ordered Ba$_{0.5}$Sr$_{0.5}$Al$_{2}$ (Imm2) | r²SCAN | incompressibility 42 GPa
AgCaRh (Imma) | r²SCAN | ε″ (interband, 0.5 eV) 63 | ε″ (interband, 0.75 eV) 41 | ε″ (interband, 1 eV) 33 | ε″ (interband, 1.25 eV) 27 | ε″ (interband, 1.5 eV) 21 | ε″ (interband, 2 eV) 17
Ge$_{2}$Rh$_{3}$SiTi$_{3}$ (P$\bar{6}$2m) | r²SCAN | free-carrier plasma frequency 2.46 eV | square root of the mean-square Fermi velocity 1.82 ×10⁵ m/s | resistivity–mean free path product (ρλ) 16.5 ×10⁻¹⁶ Ω m² | lowest Drude plasma frequency 2.00 eV | maximum Drude plasma frequency 3.20 eV | resistivity–mean free path product along the best axis 11.1 ×10⁻¹⁶ Ω m²
Ca$_{5}$Ga$_{6}$Sr (Cmmm) | r²SCAN | ε″ (interband, 0.5 eV) 56 | ε″ (interband, 0.75 eV) 26 | ε″ (interband, 1 eV) 17 | ε″ (interband, 1.25 eV) 19 | ε″ (interband, 1.5 eV) 19 | ε″ (interband, 2 eV) 10
La$_{4}$NS$_{2}$Se (P2/m) | r²SCAN | product of resistivity and electron mean free path along the least favourable axis 30.4 ×10⁻¹⁶ Ω m²
INa$_{3}$O$_{4}$ (Pmn2$_{1}$) | r²SCAN | calculated direct band gap with SOC 2.37 eV
O$_{13}$Pb$_{7}$Te (R3m) | r²SCAN | atomic volume 15.4 A^3/atom
Cs$_{2}$F$_{6}$RbV (R$\bar{3}$m) | r2SCAN+U | absolute difference between majority- and minority-spin VBM energies 3.58 eV | opposite-spin conduction band edge above the CBM 1.22 eV
Gd$_{2}$NiPt$_{2}$Sn$_{3}$Y (Amm2) | r²SCAN | DOS at E$_{F}$ with SOC 0.29 per eV per atom
CoRh$_{2}$ (P$\bar{3}$m1) | r²SCAN | ε″ (interband, 0.5 eV) 200 | ε″ (interband, 0.75 eV) 118 | ε″ (interband, 1 eV) 92 | ε″ (interband, 1.25 eV) 64 | ε″ (interband, 1.5 eV) 43 | ε″ (interband, 2 eV) 26
CsLi2BiI6 (R-3) | r2SCAN + spin-orbit coupling | r2SCAN gap with SOC 2.17 eV
Ni$_{2}$ZnZr$_{2}$ (P4/mbm) | r²SCAN | per-atom electron population of the occupied Zr(4d) states 3.3 | zirconium 4d band centre (filled states only, Fermi level at zero) -2.30 eV | per-atom electron population of the occupied Ni(3d) states 8.8 | nickel 3d band centre (filled states only, Fermi level at zero) -2.35 eV | per-atom electron population of the occupied Zn(3d) states 9.9 | zinc 3d band centre (filled states only, Fermi level at zero) -7.05 eV